In2WO6 in P4_2/mnm was studied in r2SCAN, where its volume per atom equals 12.3 Å3/atom. Within r2SCAN+rVV10, CuTiO2(TeO3) in P2_1/c is found to have a volume per atom of 12.4 Å3/atom. L10 NiPt in P4/mmm was studied in OFR2, where its volume per atom equals 12.9 Å3/atom. Co5NiGe3 in Pnma was studied in r2SCAN, where its volume per atom equals 11.4 Å3/atom. FePd5As in P4/mmm was studied in r2SCAN, where its volume per atom equals 15.3 Å3/atom. Within r2SCAN, Ba2Zn3Se5 in Cmcm is found to have a volume per atom of 28.9 Å3/atom. Ni2InSb3 in P21 was studied in r2SCAN+rVV10, where its volume per atom equals 20.7 Å3/atom. Within r2SCAN+rVV10, HfInPo in P4/nmm is found to have a volume per atom of 30.1 Å3/atom. Within r2SCAN, NbCu2 in P6/mmm (NM calculation) is found to have a volume per atom of 13.5 Å3/atom. SrMo2SnAs6 in P1 was studied in r2SCAN, where its volume per atom equals 21.5 Å3/atom. AgTiNbO5 in Cm was studied in r2SCAN, where its volume per atom equals 12.7 Å3/atom. NbCO4 in P21/c was studied in r2SCAN+rVV10, where its volume per atom equals 13.7 Å3/atom.